[DFT (r2SCAN)] Al3 Cu1 Mn2 (P4/mmm): interband ε2 (0.5 eV) = 61, interband ε2 (0.75 eV) = 67, interband ε2 (1 eV) = 39, interband ε2 (1.25 eV) = 29, interband ε2 (1.5 eV) = 27, interband ε2 (2 eV) = 21
[DFT (r2SCAN)] Ru2 W1 Zn1 (P4/mmm): elastic constant (C11) = 338 GPa, elastic constant (C12) = 250 GPa, elastic constant (C13) = 184 GPa, elastic constant (C33) = 345 GPa, elastic constant (C44) = 118 GPa, elastic constant (C66) = 159 GPa
[DFT (r2SCAN)] As3 Cr1 Mo1 (C2/m): states at the Fermi level = 0.45 per eV per atom
[DFT (r2SCAN)] Cs1 H2 O3 P1 Se1 (Cm): electron mass (at 18° from [10−1]) = 0.35 m_e, electron mass (along b) = 0.54 m_e, electron mass (at 16° from [101]) = 0.56 m_e
[r²SCAN+rVV10] C₁₄H₁₆MgN₂O₁₂ (P1̄): electron mass (at 6° from the normal to the ac plane) = 14 m_e
[DFT (r2SCAN)] Ce3 Cl1 S8 Si2 (C2/c): energy above hull = 0.0 meV/atom, cohesive energy = 5.08 eV/atom, density = 3.83 g/cm³; vs measured: density 3.904 g/cm³ (monoclinic, single crystal, X-ray density)
[r²SCAN+rVV10] Ba2CeMg2Bi4 (C2/m): field gradient Vzz (Ba) = 1.04 ×10²¹ V/m², field gradient's asymmetry (Ba) = 0.06, quadrupole coupling size (Ba) = 5.92 MHz, highest NQR line (Ba) = 2.96 MHz, field gradient Vzz (Mg) = 0.53 ×10²¹ V/m², field gradient's asymmetry (Mg) = 0.60
[DFT (r2SCAN)] Na3 O5 Tc1 (P3₁21): field gradient Vzz (Tc) = -16.6 ×10²¹ V/m², field gradient's asymmetry (Tc) = 0.75, quadrupole coupling size (Tc) = 51.7 MHz, highest NQR line (Tc) = 8.22 MHz
[DFT (r2SCAN)] Co3 Cr1 (I4/mmm): nearest neighbours (Co–Co) = 2.49 Å, nearest neighbours (Cr–Co) = 2.50 Å
[DFT (r2SCAN)] In1 Ni8 Y3 (R3m): colour CIELAB (L*) = 80, colour CIELAB (a*) = 1, colour CIELAB (b*) = 5, colour CIELAB (C*) = 5
[DFT (r2SCAN)] Nb5 Pb1 Se8 (C2/m): band centre from the Fermi level (filled shells, Se 4p) = -4.05 eV
[DFT (r2SCAN)] Hf1 Ir2 (I4₁/amd): unscreened plasma energy of free electrons = 4.83 eV, least unscreened plasma energy over polarisations = 2.99 eV, lowest plasmon = 14.62 eV, sunlight absorbed by an opaque piece = 43 %, daylight through a 10 nm film = 18 %, width of hyperbolic range = 0.00 eV
[DFT (r2SCAN)] Ge2 Ta2 Ti1 (P4/mbm): reflectance (450 nm) = 45 %, reflectance (550 nm) = 52 %, reflectance (633 nm) = 56 %, reflectance (650 nm) = 57 %
[DFT (r2SCAN)] Ag3 Gd3 Ge1 Si2 (P6̄2m): electrons per atom (filled shells, Gd 5d) = 2.2, band centre from the Fermi level (filled shells, Gd 5d) = -2.51 eV, electrons per atom (filled shells, Gd 4f) = 7.0, band centre from the Fermi level (filled shells, Gd 4f) = -5.33 eV, electrons per atom (filled shells, Ag 4d) = 9.7, band centre from the Fermi level (filled shells, Ag 4d) = -5.15 eV
[DFT (r2SCAN)] Ca1 Cu1 S2 Te1 Y1 (Cmcm): mean electron mass = 0.76 m_e
[DFT (r2SCAN)] PuTiO5 (C2/m): sizes of spin moments (with spin-orbit coupling, Pu) = 1.63 μB
[DFT (r2SCAN)] Mo1 Ta2 (I4/mmm): shear modulus = 57.7 GPa, Young's modulus = 159 GPa, Poisson ratio = 0.38, density = 14.8 g/cm³, hydrostatic bulk modulus = 223 GPa, universal anisotropy index = 0.97
[DFT (r2SCAN)] C2 In1 Nb4 Sn1 (P6̄m2): resistivity times mean free path along worst axis = 44.0 ×10⁻¹⁶ Ω m²
[DFT (r2SCAN)] Ge2 Pd1 Pt1 (Pmn2₁) (remark: metallic, and in good metals electrons carry most of the heat): bulk over shear modulus = 2.49, longitudinal sound speed = 4.47 km/s, transverse sound speed = 2.29 km/s, mean sound speed = 2.56 km/s, Debye temperature = 301 K, minimum lattice thermal conductivity = 0.78 W/(m K)
[r²SCAN+rVV10] C₄H₈Cl₂GeO₂ (C2/c): nearest neighbours (H–C) = 1.09 Å, nearest neighbours (C–O) = 1.44 Å, nearest neighbours (Ge–Cl) = 2.30 Å
[r²SCAN+rVV10] P1 Se2 (C2/m): energy above hull = 117 meV/atom, cohesive energy = 2.93 eV/atom, density = 4.43 g/cm³
[r²SCAN+rVV10] S3 Te1 Tl3 (C2/m): field gradient Vzz (Te) = -66.2 ×10²¹ V/m², field gradient's asymmetry (Te) = 0.47
[DFT (r2SCAN)] F6 Ga2 Si1 (Pnnm): mean Bader charge (Ga) = 0.90 e, mean Bader charge (Si) = 3.41 e, mean Bader charge (F) = -0.87 e
[hybrid DFT (HSE06)] KCeRhS3 (P21/m): sizes of the largest moments within atomic spheres (Ce) = 0.73 μB, sizes of the largest moments within atomic spheres (Rh) = 0.54 μB, sizes of the largest moments within atomic spheres (S) = 0.11 μB
[DFT (r2SCAN)] Ca1 Pd7 Sb2 (I4/mmm): field gradient Vzz (Ca) = -0.31 ×10²¹ V/m², field gradient's asymmetry (Ca) = 0.00, quadrupole coupling size (Ca) = 0.301 MHz, highest NQR line (Ca) = 0.065 MHz, field gradient Vzz (Sb) = -5.60 ×10²¹ V/m², field gradient's asymmetry (Sb) = 0.00
[DFT (r2SCAN)] Sc2Co5SnB2 (P4/mbm): log moment slope with log volume = 4.12, hydrostatic bulk modulus = 178 GPa
[r²SCAN+U] yttrium manganite (P2₁/m): electron mass (along b) = 0.39 m_e, electron mass (at 3° from c) = 15 m_e
[DFT (r2SCAN)] Fe4 P4 Sc3 (Immm): volume = 14.0 Å³/atom
[DFT (r2SCAN)] Mo1 Ru3 (P6₃/mmc): energy of formation = -0.05 eV/atom
[r²SCAN+rVV10] C₁₂H₁₆F₆N₂O₄V₂ (P1̄): nearest neighbours (H–O) = 0.98 Å, nearest neighbours (N–H) = 1.05 Å, nearest neighbours (H–C) = 1.08 Å, nearest neighbours (C–C) = 1.35 Å, nearest neighbours (H–F) = 1.60 Å, nearest neighbours (V–O) = 1.60 Å
[DFT (r2SCAN)] Au1 Pd2 (Immm): unscreened plasma energy of free electrons = 6.11 eV, least unscreened plasma energy over polarisations = 5.87 eV, plasmonic quality −ε1/ε2 at 633 nm = 0.61, sunlight absorbed by an opaque piece = 31 %, daylight through a 10 nm film = 26 %, width of hyperbolic range = 0.00 eV
[hybrid DFT (HSE06)] RuI3 (R-3): theoretical band gap = 0.89 eV